formula; symmetry; case; functional; remark; result
A-La2O3; -; Y–Si complex (YLa–SiLa), charge +1, atom: Y with 6 O at 2.23 to 2.48 Å, part of the defect; r2SCAN; -; Bader charge of Y (ground state) 2.20 e
yttrium in place of an titanium atom in amorphous Ti38B25N37; -; mean value over the sites sampled; r2SCAN; a learned potential made the glass; "Bader charge of Y 1.78 e; Bader volume of Y 12.8 Å³; magnetic moment of Y 0 μB; distance from Y to its nearest atom 2.20 Å"
alpha-Al2O3; -; Y–Ge complex (YAl–GeAl), charge -1, atom: Y with 9 O at 2.05 to 3.07 Å, part of the defect; r2SCAN; -; Bader charge of Y (ground state) 2.17 e
Ir; Fm-3m; substitutional Y (YIr); r2SCAN; -; "Bader charge of Y 1.62 e; magnetic moment of Y 0 μB; relaxation volume 8.1 Å³; shortest Y-Ir distance 2.78 Å"
one yttrium atom on an unsupported 1H-phase MoTe2 monolayer with one tellurium vacancy on the upper side; -; at its adsorption site for approach from above; r2SCAN+rVV10; -; "Bader charge of Y 1.49 e; Hirshfeld moment of Y 0.14 μB; net spin moment 1 μB; shortest Y-Mo distance 2.90 Å; shortest Y-Te distance 3.33 Å"